Computed values

Task: estimate the r2SCAN+rVV10 result for the reaction Mo(CO)6 → Mo(CO)5* + CO* at a full inhibitor layer of benzotriazole (bound by benzotriazole → C6H4N3* + ½ H2; 5.0 per nm²), less one molecule per cell, on clean TiN (100) facet (in-plane cell area 1.78 nm²).
Answer: reacting Mo-C distance at the transition state 3.83 Å and reacting C-Ti distance at the transition state 3.02 Å

Q: What does r2SCAN+rVV10 give for the reaction Mo(cht)(CO)3 → Mo(cht)(CO)2* + CO* (Mo(cht)(CO)3 = tricarbonyl(cycloheptatriene)molybdenum) at a full inhibitor layer of acetic acid (bound by AcOH → C2H3O* + O* + ½ H2; 3.9 per nm²), less one molecule per cell, on bare Mo(110) (1.54 nm² cell)?
A: The reacting Mo-C distance at the transition state (shorter of two) is 2.12 Å, the reacting Mo-C distance at the transition state (longer of two) is 2.70 Å and the reacting Mo-Mo distance at the transition state is 2.79 Å.